r2SCAN+rVV10 predicts that Br7 Na3 Pu1 (Cm, monoclinic) has a conduction-band density-of-states effective mass of 5.0 m_0, an effective density of states for electrons at room temperature of 2.8e+20 per cm³, an energy separation to the next conduction band of the same spin of 0.16 eV, an energy separation to the opposite-spin conduction band minimum of 1.23 eV, a hole effective mass of 2.8 m_0 and a hole DOS effective mass of 4.6 m_0.
r2SCAN+U predicts that Br6 Ce1 Rb3 (P21/c, monoclinic) has a computed band gap of 2.15 eV.
HSE gives Li2CdCoF6 (R3) a maximum absolute local magnetic moment on Co (atomic-sphere integration) of 2.65 Bohr magnetons.
r²SCAN gives Ag5 Sr6 Zn1 (Cmmm, orthorhombic) a Fermi-level DOS projected onto Sr 4d orbitals (per eV per Sr atom) of 1.06, a Fermi-level DOS projected onto Ag 4d orbitals (per eV per Ag atom) of 0.038 and a Fermi-level DOS projected onto Zn 3d orbitals (per eV per Zn atom) of 0.006.
HSE gives Ag1 La1 S3 Sr1 (Cmcm, orthorhombic) a computed band gap of 2.72 eV.
r²SCAN gives Cd2P3I (C2/c) an electron effective mass m* of 0.31 m_0.
r2SCAN+rVV10 predicts that C5H5BBrNO2 (P21/c, monoclinic) has an electron m* (∥ b) of 1.9 m_0, an effective electron mass at 20° to the a direction of 2.1 m_0 and an electron effective mass at 20° from the normal to the ab plane of 5.8 m_0.
r2SCAN+rVV10 gives Ce1 P8 Sr4 Th3 (R-3m, rhombohedral) a conduction-band density-of-states effective mass of 16 m_0, an effective density of states for electrons at room temperature of 1.6e+21 per cm³, an energy separation to the next conduction band of 0.00 eV, a hole effective mass of 0.73 m_0, a hole DOS effective mass of 1.2 m_0 and an effective density of states in the valence band at room temperature of 3.4e+19 per cm³.
r²SCAN gives Fe8N (I4/mmm) a volume per atom of 11.2 Å^3/atom.
r2SCAN+rVV10 gives Co1 I1 Se1 (Pmmn, orthorhombic) an average partial charge on cobalt by Bader partitioning of 0.57 e, an average partial charge on selenium by Bader partitioning of -0.33 e and an average partial charge on iodine by Bader partitioning of -0.24 e.
r²SCAN gives Mg5 Mn1 Se6 (C2/m, monoclinic) a mean Bader basin volume V_Bader of Mg of 6.1 Å³, a mean Bader basin volume V_Bader of Mn of 12.5 Å³ and a mean Bader basin volume V_Bader of Se of 33.7 Å³.
r²SCAN gives C2 O6 Sc1 Tl1 (C2/c, monoclinic) an average partial charge on thallium by Bader partitioning of 0.84 e, an average partial charge on scandium by Bader partitioning of 2.22 e, an average partial charge on carbon by Bader partitioning of 2.40 e and an average partial charge on oxygen by Bader partitioning of -1.31 e.